First-principles data

Calculations on a vacuum-separated Hf$_{0.5}$Zr$_{0.5}$O$_2$ (100) slab containing 6 cation planes and constructed from the non-centrosymmetric orthorhombic structure (space group Pca2_1) (polar c axis, alternating Hf and Zr planes, under +3% biaxial strain, clean surfaces) with r²SCAN+rVV10 (remark: not checked against measurements; it may have no barrier to the lower form; only metastable) yield a ⟨q$_{Bader}$⟩ of cations in cation layer 1 (numbered from the surface that P points to) of 2.57 e, a ⟨q$_{Bader}$⟩ of cations in cation layer 2 (numbered from the surface that P points to) of 2.67 e, a ⟨q$_{Bader}$⟩ of cations in cation layer 3 (numbered from the surface that P points to) of 2.68 e, a ⟨q$_{Bader}$⟩ of cations in cation layer 4 (numbered from the surface that P points to) of 2.68 e, a ⟨q$_{Bader}$⟩ of cations in cation layer 5 (numbered from the surface that P points to) of 2.66 e and a ⟨q$_{Bader}$⟩ of cations in cation layer 6 (numbered from the surface that P points to) of 2.59 e.